{"compound": "BeCd5S3Te3", "space_group": "#8", "method": "DFT-PBEsol", "volume [Å³/atom]": 26.7}
{"compound": "AsLi3O4", "space_group": "#218", "system": "(001) biaxial strain, ε = +3%", "method": "DFT-r2SCAN", "volume [Å³/atom]": 10.7}
{"compound": "F6KU", "space_group": "#148", "method": "DFT-PBEsol", "volume [Å³/atom]": 16.8}
{"compound": "C4CsCu2K", "space_group": "#123", "method": "DFT-r2SCAN", "volume [Å³/atom]": 25.9}
{"compound": "AgCu3Mo2Nb2", "space_group": "#99", "method": "PET-OMat-S (machine-learned potential)", "volume [Å³/atom]": 15.5}
{"compound": "3R-NbS2", "space_group": "R3m", "system": "at 4 GPa", "method": "vdW-DF-cx", "volume [Å³/atom]": 17.7}
{"compound": "Ag3CrO4Rb2", "space_group": "#72", "method": "PBE+U", "volume [Å³/atom]": 20.7}
{"compound": "Ag3AuHg2O8", "space_group": "P-1", "system": "+2% uniaxial strain along [100]", "method": "DFT-r2SCAN", "volume [Å³/atom]": 13.1}
{"compound": "GaHf4NiRu2", "space_group": "#166", "method": "DFT-PBEsol", "volume [Å³/atom]": 16.8}
{"compound": "Nb3TiB2Sn2", "space_group": "P3m1", "method": "HISS", "volume [Å³/atom]": 15.9}
{"compound": "Cu2GeTe3", "space_group": "#44", "method": "PET-MAD-S 1.6 (machine-learned potential)", "volume [Å³/atom]": 26.9}
{"compound": "CuN3", "space_group": "#141", "system": "2 GPa", "method": "r²SCAN+rVV10", "volume [Å³/atom]": 10.6}